## bare C54-TiSi2(001), Mo atom (in Cl2MoO; bonded to O and 2 Cl, and to 2 Si and 2 Ti of the surface) of reacted MoOCl4 (split into Cl2Mo (on Si and Ti), O (on Si and Ti) and 2 × Cl (on Ti)), coverage 0.64 per nm²
PBEsol ΔSCF on r2SCAN+rVV10 geometries results
remark: not checked against measurements; the thin slab distorts; the surface is metastable, as it has a lower form; other products may be lower; less sure for a transition metal in a compound
ΔBE(Mo 3d5/2) vs. Mo bonded to O and 4 Cl in MoOCl₄(g) (adsorbate-free surface work function added): -8.07 eV

## short-circuited Mo(110)/ZrO₂(001)/Mo(110) capacitor with a polar Pca2_1 film, 8 cation planes thick, bcc Mo strained to fit the film, abrupt single-domain model, polarization counted from cubic fluorite, with 1/2 O removed and 1/2 N added for each outermost cation at its top interface, polarized away from the top interface, planes counted from the interface that the polarization points away from
r2SCAN+rVV10 results
remark: not checked against measurements
cation–anion polar displacement along the film normal in cation plane 2: 0.28 Å
cation–anion polar displacement along the film normal in cation plane 3: 0.29 Å
cation–anion polar displacement along the film normal in cation plane 4: 0.29 Å
cation–anion polar displacement along the film normal in cation plane 5: 0.30 Å
cation–anion polar displacement along the film normal in cation plane 6: 0.30 Å
cation–anion polar displacement along the film normal in cation plane 7: 0.30 Å

## amorphous Ga-Zn oxide (Ga:Zn = 1:2), O atom (bonded to 1 Ga and 3 Zn; 3.49 Å from the defect) at an O vacancy (charge +2; the missing O was bonded to 2 Ga and 1 Zn; nearest metals Zn at 2.8 Å, Ga at 2.9 Å, Ga at 3.0 Å, Zn at 3.0 Å and Ga at 3.3 Å)
HSE06 on r2SCAN geometries results
remark: such values missed their lab check; a learned potential made the glass; includes a lasting rearrangement of the glass
nuclear quadrupole coupling constant C_Q of ¹⁷O: 2.30 MHz

## B(OH)₂-OSi(OH)₃ + F⁻ reaction in water (B-O cleavage, borosilicate glass cluster model), 2 extra explicit H2O, [etchant] = 1 M, associative pathway
ωB97M-V/SMD//B3LYP-D4 results
remark: this method missed its lab check
electronic energy of the reactant complex relative to the isolated reactants: -74.3 kJ mol⁻¹
electronic energy of TS1 (B–F bond formation) relative to the isolated reactants: -51.6 kJ mol⁻¹
ΔE_elec of the intermediate (adduct) vs. separated reactants: -83.5 kJ mol⁻¹
electronic energy of TS2 (B-O bond cleavage) relative to the separated reactants: -8.3 kJ mol⁻¹
product complex (PC) electronic energy relative to infinitely separated reactants: -79.8 kJ mol⁻¹

## fully OH-passivated Si(111) (one group on each first-layer atom), band of the bend of OH bonded to Si (4 modes per cell) at the reacting site after the step O-H* + SiMe3(NMe2) → O-SiMe3* + HNMe2, cell area 1.2 nm²
rev-vdW-DF2 results
remark: an idealized termination; the product may have lower forms
intensity-weighted band centre (harmonic): 915 cm^-1

## solid Co(C12H28NSi2)2 (C12H28NSi2 has SMILES CC(C)(C)C(=C[Si](C)(C)C)[N-][Si](C)(C)C), molecular crystal, SG C2/c, 2 f.u./primitive cell
PBE0-D4//rev-vdW-DF2 results
remark: the same calculation in rev-vdW-DF2 missed its lab check on differences between like compounds
static sublimation energy without vibrational contributions: 120.3 kJ mol⁻¹
heat of sublimation at 298 K (approximated as static energy − 2RT): 115.3 kJ mol⁻¹
D4 term of the sublimation energy excluding zero-point and thermal effects: 151.1 kJ mol⁻¹

## RuAl(110) with 6.0 Cl per square nanometre adsorbed on its terrace, etch step *RuCl3 + *Cl → RuCl4(g) (the Ru is an adatom, and takes Cl from the terrace), 1.00 nm² surface cell
transition-state theory on rev-vdW-DF2//r2SCAN+rVV10 results
remark: not checked against measurements; its electronic state is in doubt; r2SCAN+rVV10's magnetism here may be an artefact; the products lie above the transition state; the saddle may be that of another motion
log10 k for crossing the barrier at 25 °C (k in s⁻¹): 9.3
log10 k for crossing the barrier at 250 °C (k in s⁻¹): 10.6
log10 k for crossing the barrier at 600 °C (k in s⁻¹): 11.3

## As_Se point defect in a free-standing Cairo-pentagonal PdSe₂ monolayer
dielectric-dependent range-separated hybrid r2SCAN results
ground-state charge for electron chemical potential at midgap: 0.00 e
maximum stable defect charge q_max: 1 e
lowest accessible stable charge state q: -1 e

## HCOOH(ads) → CHOH(ads) + O(ads) on Ru(0001) with 1.3 nm⁻² of preadsorbed 1,5-cyclooctadiene, 1.59 nm² cell, cod: 1,5-cyclooctadiene
RPBE//rev-vdW-DF2 results
remark: any barrier to entering the layer is left out
transition-state energy relative to the gas-phase reactant: 0.83 eV

## an adlayer of HCOO on Ir(100), 1.19 nm² cell
r2SCAN+rVV10//rev-vdW-DF2 results
remark: at best metastable in rev-vdW-DF2; a forced packing, past saturation
mean formation energy per adsorbate at 11.8 per nm², referenced to H₂O(g), CH₄(g) and H₂(g): 2.53 eV

## monoclinic P21/c HfO₂ with 3.12% Ca substitution on the cation sublattice and, on the O sublattice, 1.56% charge-compensating plus 3.12% uncompensated vacancies, σ = 0, single SQS configuration, Hf₃₁CaO₆₁
HSE results
remark: not checked against measurements; only r2SCAN+rVV10 found the lowest electronic state
computed bandgap (counting any defect levels): 1.1 eV

## Al₈SbAs₇ [F4̄3m], Oᵢ, alloy with an ordered atomic arrangement
HSE results
remark: a lower state may be missing; a charge may not be stable; a further charge may be stable; this method missed its lab check
most positive thermodynamically stable charge state: 1 e

## a single Mn adatom on Cu(100) under 1.5% of biaxial compression
transition-state theory on r2SCAN+rVV10 results
remark: not checked against measurements
single-path hopping rate in the most favourable direction at 25 °C: 570000 s⁻¹
single-path hopping rate in the most favourable direction at 100 °C: 1.3e+07 s⁻¹
single-path hopping rate in the most favourable direction at 250 °C: 4.6e+08 s⁻¹
single-path hopping rate in the most favourable direction at 400 °C: 3.3e+09 s⁻¹

## PtSe₂/Al₂Se₃ heterobilayer with polar α-In₂Se₃-type Al₂Se₃, PtSe₂ (1×1) on the four-coordinate face of the polar monolayer (1×1), the latter strained to match and polarized toward the interface
r2SCAN+rVV10 results
remark: not checked against measurements
CBO (PtSe₂ CBM minus polar-layer CBM): -1.376 eV
conduction band minimum of PtSe₂ relative to the vacuum level below the polar layer: -6.177 eV

## monolayer MoSe₂ with an adsorbed Ag_6 cluster, no chemical reaction with the support
rev-vdW-DF2 results
remark: the same calculation in r2SCAN+rVV10 missed its lab check; the flat form isn't level
ΔE(upright or heaped − flat-lying): -0.17 eV

## thermal ALD of Al3Ti on Al-terminated Al3Ti(110) from Ti(CH3)Cl3, then AlH3(N(CH3)3), doses: 10 Pa for 2 s then 100 Pa for 10 s, with 5 s purges
a mean-field microkinetic model on rev-vdW-DF2 (worse than guessing on published processes) results
remark: this model missed its lab check; growth from the precursor alone may be false; the model has no sink for the precursor's carbon, so any that stays limits growth; saturation is unsure, as dense layers rebuild the surface; the cycles deposit an excess of the co-reactant's metal, off the film's composition, with solid AlN favoured; the co-reactant alone keeps depositing its own metal
net number of Al atoms deposited per unit area per cycle at 400 °C: 3e+06 atoms/nm²
net number of Ti atoms deposited per unit area per cycle at 400 °C: 3.4 atoms/nm²

## one Pb atom on free-standing monolayer 1T-SnS2 with two S vacancies, one in each face and as close as they can be, at its deepest site
r2SCAN+rVV10 results
Hirshfeld magnetic moment of Pb: 0.00 μB
total spin moment of the cell: 0.0 μB

## Si-O bond breaking by H2O, with assistance from H₃PO₄, in the water-solvated SiF₃-OSiF₃ cluster model of SiO₂, 3 extra explicit H2O, [etchant] = 1 M, associative pathway
ωB97M-V/C-PCM//B3LYP-D4 results
remark: this method missed its lab check; in ωB97M-V/SMD it lies below a neighboring minimum, so is no barrier from that side
ΔG‡ of TS2 (2 H transfers) measured from the separated reactants at 25 °C: 5.4 kJ mol⁻¹

## amorphous MgSiO3, one Kr atom, at one cell's lowest site, centred 2.69 Å from the nearest atom of the undisturbed glass, closest contact Kr to O 2.85 Å, at rest
r2SCAN+rVV10 results
remark: a learned potential made the glass; bonds of the glass change; counted from a lower form of the glass
Bader atomic charge Q(Kr): 0.00 e
max. atomic displ. (host atoms): 1.08 Å
glass deformation energy E_def: 0.09 eV

## the reaction SiH2I2* → SiHI2* + H* on Co/Si-terminated CoSi(100) precovered with 3.4 CH2CHCH2 per nm², 1.17 nm² cell
optB88-vdW//rev-vdW-DF2 results
remark: the same calculation in rev-vdW-DF2 missed its lab check on clean surfaces' barriers; the layer rearranges into a higher form than its reference, and a lower one may exist
reverse activation barrier from the separately adsorbed products: 0.14 eV
transition-state energy relative to the gas-phase reactant: -1.41 eV

## gaseous SiF3(NiPr2), name: (diisopropylamino)trifluorosilane
binary-encounter-Bethe (BEB) theory on G0W0 levels//ωB97X-D3(BJ) results
remark: not checked against measurements
total electron-impact ionization cross section at 70 eV: 23.9 Å²
total electron-impact ionization cross section at 100 eV: 24.0 Å²
total electron-impact ionization cross section at 200 eV: 19.9 Å²
total electron-impact ionization cross section at 500 eV: 12.1 Å²
total electron-impact ionization cross section at 1000 eV: 7.42 Å²

## gaseous Y(NEtMe)2(OH), name: bis(ethylmethylamido)(hydroxo)yttrium
binary-encounter-Bethe (BEB) theory on Hartree-Fock orbitals with an ωB97M-V threshold results
remark: not checked against measurements
rate coefficient for ionization by electron impact (Maxwell–Boltzmann distribution, k_BT_e = 2 eV): 1.1e-15 m³/s
rate coefficient for ionization by electron impact (Maxwell–Boltzmann distribution, k_BT_e = 3 eV): 6.7e-15 m³/s
rate coefficient for ionization by electron impact (Maxwell–Boltzmann distribution, k_BT_e = 5 eV): 3.8e-14 m³/s
rate coefficient for ionization by electron impact (Maxwell–Boltzmann distribution, k_BT_e = 10 eV): 1.9e-13 m³/s

## interstitial O near the a-HfO₂/a-Al₂O₃ interface, 5.1 Å from interface 2 in a-Al₂O₃, bonded to 2 O for q = +2 and to 3 Al for q = -2
HSE results
remark: one site in one model; a metastable level; the glass itself may hold the carrier; the defect moves or rebonds away from this site; its depth differs with its charge; this method missed its lab check; includes rebonding
Franck–Condon (vertical) transition level from charge +1 to 0, above Ev of a-HfO₂: 2.76 eV
E(q = 0, geometry of q = +1) − E(q = 0, relaxed geometry): 2.22 eV
mass-weighted structural difference between the equilibrium geometries in charge states +1 and 0: 12.8 amu^½ Å

## bixbyite In₂O₃, Zr_In-Al_In pair, charge state +1, on the In site with 6 O neighbors at 2.18 Å and the In site with 6 O neighbors at 2.13–2.23 Å
r²SCAN results
net Bader charge of one oxygen atom located 3.0 Å from the center of the defect, for the lower-valued of 2 kinds of site there: -1.38 e
Bader charge of one O atom 3.0 Å from the defect center (higher value of the 2 types at that distance): -1.32 e
Bader effective charge of an individual O atom at a distance of 3.6 Å from the defect center: -1.28 e
O Bader charge (mean of 2 atoms, 3.7 Å from defect centre): -1.29 e
Bader effective charge of an individual In atom at a distance of 3.8 Å from the defect center: 1.92 e
Bader effective charge of an individual O atom at a distance of 3.8 Å from the defect center: -1.38 e